| Compound | Space group | System | Functional | Static permittivity, as AMSET was given it | Polar phonon's effective energy [meV] |
|---|---|---|---|---|---|
| Hg2CdZnTe4 | I-42m | temperature: 600, bands: hse06, carriers: holes, doping: 19 | phonons at Γ and the response to a field (r²SCAN+rVV10) | 16.5 | 12 |
| hexagonal TlScSe2 | P63/mmc | temperature: 900, bands: hse06, carriers: electrons, doping: 19 | phonons at Γ and the response to a field (r²SCAN) | 26.8 | 22 |